Calculated properties

At the r²SCAN level, Cs6OTe2 [P-3m1] shows a unit-cell parameter a of 8.226 Å, a cell length c of 6.607 Å, a theoretical density of 4.583 g cm⁻³, a ⟨d_NN⟩ of 3.100 Å and an average nearest-neighbor distance for cesium atoms of 2.865 Å.
According to HSE06, CaMg3H4N4 [P2] has a volume per atom of 10.5 Å³ per atom.
According to HSE06+D3(BJ), Nb3MoS8 [R3m] (+1.5% biaxial strain in the (0001) plane) has an average DOS within approximately ±0.4 eV of the Fermi level of 0.453 states/eV per atom, a strain energy per atom of 7.052 meV/atom and an average in-plane stress (tensile positive) of 4.110 GPa.
At the HSE06+BSE level, Mg3Sn2ZnO6 [Pm] shows a binding energy of the lowest zero-momentum exciton of 0.471 eV and an energy of the lowest optically active exciton of 2.388 eV.
According to MACE-MPA-0+D3(BJ) (machine-learned potential), Hg3ZnTe4 [Amm2] (under an applied pressure of 4 GPa) has a volume per atom of 31.1 Å³ per atom.
At the AM05 level, CrPdNi4 [F-43m] (remark: not the ground state) shows a net spin moment of 0.30 μ_B/atom.
According to PBEsol, GaAl3B2As6 [P3m1] has a Voigt–Reuss–Hill shear modulus of 48.25 GPa, an E_Hill of 121.3 GPa, an elastic stiffness constant C11 of 147.1 GPa, an elastic stiffness constant C12 of 46.87 GPa and an elastic stiffness constant C13 of 43.02 GPa.
At the PBEsol level, InSbTe4 [C2/m] (remark: without LO-TO splitting) shows a highest optical phonon frequency at Γ of 141 cm⁻¹.
According to MACE-MPA-0 (machine-learned potential), Si3GeSn2 [P3m1] has a volume per atom of 25.6 Å³ per atom.
According to HSE06, CsPbBr3 [R-3c] ((0001)-plane biaxial strain: -3%) has a computed band-gap energy of 2.43 eV.
According to r²SCAN, SrPtTeO6 [P312] (-4.5% biaxial (0001) strain at constant perpendicular cell length) has a static k value of 7.9.
According to PBEsol, SnSi3 [R3m] ((0001)-plane biaxial strain: -1.6%) has a volume per atom of 22.7 Å³ per atom.
According to r2SCAN+SOC, V3Zn6AlGa2 [C2/m] has a volume per atom of 13.7 Å³ per atom.
At the PBEsol on HSE06 bands+SOC level, ScGaAl2N4 [P3m1] (under uniaxial strain of -1% in the [0001] direction) shows an electron mobility (directional average, 300 K) of 44.98 cm2/V·s, an electron mobility parallel to the applied stress at 300 K of 0.165 cm2/V·s, an electron mobility μ_e at 300 K averaged over directions normal to the stress axis of 67.38 cm2/V·s, a directionally averaged hole mobility at 300 K of 19.61 cm2/V·s, a μ_h along the stress axis at 300 K of 0.081 cm2/V·s and an average μ_h normal to the stress axis at 300 K of 29.38 cm2/V·s.
According to LDA, Zn2OS [I-42d] (remark: doubtful: it includes the strain energy of another functional's geometry) has a ΔH_f of -1.24 eV per atom.
According to BEEF-vdW, CaTaN2 [R-3m] has an average DOS within approximately ±0.2 eV of the Fermi level of 0.338 states/eV per atom and an average v_F of 5.674 10⁵ m/s.